DFT results

vdW-DF3-opt2 run on Ba4PtP (C2/c), (001) surface, 12.7 Å film finished: density of states within about 0.2 eV of the Fermi energy = 0.968 states/eV per atom
r2SCAN meta-GGA run on Y6MoO12 (R-3), substitutional Ti impurity at the Y site, 1 out of 12 finished: substitution energy E_sub = 1.35 eV
DFT (PBEsol) run on Ga2SeS4 (I4/m) finished: E_form = -0.46 eV/atom
rVV10 run on HfTeSe4 (C2/m), sheet, 1 layer finished: reciprocal of the direction-averaged inverse hole effective mass = 0.271 m_e
r2SCAN meta-GGA run on Y3PtAl3Ge2 (P-62m), neutral antisite Ge on the Al sublattice, calculated in a cell of 27 atoms finished: average nearest-neighbor outward relaxation at the defect site = 0.132 angstrom, maximum atomic displacement in the host lattice = 0.221 angstrom
r2SCAN+SOC run on CaPd2Zn2 (I4/mmm), neutral Zn vacancy (4-fold site), calculated in a cell of 30 atoms finished: density of states within about 0.4 eV of the Fermi energy = 0.306 states/eV per atom
DFT (PBEsol) run on Mn2Ge, (10-10)-oriented film, ≈14-Å-thick layer finished: lattice constant a = 4.110 angstrom, b-axis lattice constant = 4.976 angstrom, mean nearest-neighbor separation = 2.422 angstrom, thickness between the outermost atoms = 13.38 angstrom
DFT (PBEsol) run on SiTe2 (P21/c), sheet, 1 layer finished: ionisation energy = 5.18 eV
DFT (PBEsol) run on Ga3NPAs (P3m1), neutral As vacancy (site 1 of 2), calculated in a cell of 36 atoms (remark: doubtful: the moment doesn't fit the electron count, so bands are partly filled on this k-mesh) finished: net spin magnetic moment per cell = 0.875 μ_B, maximum atom-resolved spin moment = 0.146 μ_B
r2SCAN+rVV10 run on K2SnSeTe (P-1), neutral K vacancy (6-fold site), 30-atom cell, from the pure elements finished: formation energy E_f = 2.49 eV
r2SCAN+rVV10 run on Bi2Te3-type indium sesquitelluride (R-3m), substitutional Ta impurity at the In site, with 7.14% tantalum finished: density of states within about 0.4 eV of the Fermi energy = 0.220 states/eV per atom
DFT-LDA run on (10-10)-oriented Zr2Ni4ZnAl surface (P-3m1), thickness t = 14.1 Å finished: work function = 4.07 eV
r2SCAN+rVV10 run on BiGaO3 (Pmc2_1) finished: reciprocal of the direction-averaged inverse hole effective mass = 1.026 m_e
DFT (PBEsol) run on BaAu3Ga2 (P6/mmm) finished: density of states within about 0.4 eV of the Fermi energy = 0.433 states/eV per atom
r2SCAN meta-GGA run on (110)-oriented TaPt surface (P4/nmm), thickness t = 11.8 Å finished: specific surface energy = 2.14 J m⁻²
HSE06 hybrid DFT run on LiBrF4 (I-4), neutral Br self-interstitial, calculated in a cell of 48 atoms finished: theoretical HOMO-LUMO gap = 0.000 eV